With DFT-r2SCAN, we obtain for solute Fe atoms in NbN (#187) (element-rich limits at μi = μi(pure element) or where a vacancy formation energy reaches zero, other compounds neglected) (remark: not checked against measurements) an equilibrium interstitial diffusion activation energy Q in the Nb-rich limit, measured from its lowest-energy site of 7.16 eV and an equilibrium interstitial diffusion activation energy Q in the N-rich limit, measured from its lowest-energy site of 9.82 eV.
With RPBE on r2SCAN geometries, we obtain for dissolved Ir in TaN (P-6m2) (rich limits set by the pure elements or spontaneous vacancies, ignoring other compounds) (remark: not checked against measurements) an equilibrium interstitial diffusion activation energy Q in the Ta-rich limit, measured from its lowest-energy site of 9.09 eV and an equilibrium interstitial diffusion activation energy Q in the N-rich limit, measured from its lowest-energy site of 10.98 eV.
With DFT-r2SCAN, we obtain for solute Au atoms in NiSi2 (#225) (element-rich limits at μi = μi(pure element) or where a vacancy formation energy reaches zero, other compounds neglected) (remark: not checked against measurements) an equilibrium interstitial diffusion activation energy Q in the Ni-rich limit, measured from its lowest-energy site of 5.96 eV and an equilibrium interstitial diffusion activation energy Q in the Si-rich limit, measured from its lowest-energy site of 5.79 eV.
With optB86b-vdW on r2SCAN geometries, we obtain for solute Mo atoms in Ni3Si (#221) (element-rich limits at μi = μi(pure element) or where a vacancy formation energy reaches zero, other compounds neglected) (remark: not checked against measurements) an equilibrium interstitial diffusion activation energy Q in the Ni-rich limit, measured from its lowest-energy site of 5.92 eV and an equilibrium interstitial diffusion activation energy Q in the Si-rich limit, measured from its lowest-energy site of 4.92 eV.